{"formula": "substrate-free HfO2 film with a thickness of 8 cation layers, cut parallel to the (101) plane of the polar Pca21 crystal", "case": "polar along c, each face carrying 2 H2O per 36 Å² cell, with 1 H⁺ fewer on the positive face and 1 more on the negative face", "xc": "r2SCAN+rVV10", "remark": "not checked against measurements", "effective coordination number in cation layer 1 (counted from the polarization's positive face)": 5.8, "effective coordination number in cation layer 2 (counted from the polarization's positive face)": 6.8, "effective coordination number in cation layer 3 (counted from the polarization's positive face)": 6.8, "effective coordination number in cation layer 4 (counted from the polarization's positive face)": 6.8, "effective coordination number in cation layer 5 (counted from the polarization's positive face)": 6.8, "effective coordination number in cation layer 6 (counted from the polarization's positive face)": 6.8}
{"formula": "freestanding (111)-oriented monoclinic Hf0.5Zr0.5O2 (P21/c) thin film with a thickness of 3 cation layers", "case": "alternating planes of hafnium and zirconium, uptake of 4 H2O per 49 Å² cell on each face", "xc": "r2SCAN+rVV10", "remark": "not checked against measurements; sensitive to the arrangement of H", "effective coordination number in cation layer 1 (counted from the face with the higher vacuum level)": 6.6, "effective coordination number in cation layer 2 (counted from the face with the higher vacuum level)": 6.6, "effective coordination number in cation layer 3 (counted from the face with the higher vacuum level)": 6.7}